Computed values

r2SCAN predicts that Zr2NbAlB8 (P6/mmm) has a density of 5.62 g/cm³, an energy above competing phases of 47 meV/atom, a cohesive energy of 6.60 eV/atom and a states at Fermi level of 0.20 per eV per atom.

r2SCAN gives the (110) surface of lithium barium strontium hydride (Li<sub>2</sub>BaSrH<sub>6</sub>) (P4/mmm) an ionization energy of 5.23 eV.

r2SCAN+rVV10 gives Cs2WSe4 (Pnma) a volume of 36.1 Å³/atom.

vdW-DF3-opt2 predicts that DyOBr (R-3m) has a density of 6.95 g/cm³ and an energy above competing phases of 17 meV/atom.

r2SCAN+rVV10 gives Pd2Te3 (R-3m) a volume of 23.6 Å³/atom.

r2SCAN gives the (100) surface of strontium titanium oxide (Sr<sub>2</sub>Ti<sub>6</sub>O<sub>13</sub>) (C2/m) (remark: may be polar) a surface energy of 0.94 J/m2.

r2SCAN gives the (100) surface of Ho<sub>3</sub>Co<sub>4</sub>Ga<sub>4</sub> intermetallic (Immm) a surface energy of 1.39 J/m2.

r2SCAN, against HSE06's band edges gives an interstitial iodine atom in barium scandium oxide (Ba<sub>3</sub>Sc<sub>4</sub>O<sub>9</sub>) (R-3m) a defect's donor level, below the conduction-band bottom of 3.13 eV, a defect's acceptor level, above the valence-band top of 2.10 eV and a defect's deepest level, from the nearer band edge of 2.10 eV.